compound; case; theory; remark; log10 of the surface mass-transport diffusivity δD in cm³/s at 100 °C (across [-110], stoichiometric crystal); log10 of the surface mass-transport diffusivity δD in cm³/s at 300 °C (across [-110], stoichiometric crystal); log10 of the surface mass-transport diffusivity δD in cm³/s at 400 °C (across [-110], stoichiometric crystal)
the W adatom on Si/W-terminated C11b WSi2(110); ideal cut; r2SCAN + transition-state theory with r2SCAN vibrations; "this method missed its lab check on pure metals' adatoms; its lowest form is W on Si's site plus Si adatom; uses lower magnetic states in which it wasn't relaxed; this ideal face wouldn't be stable in equilibrium; may not be converged with the cell's size"; -65.1; -45.8; -40.4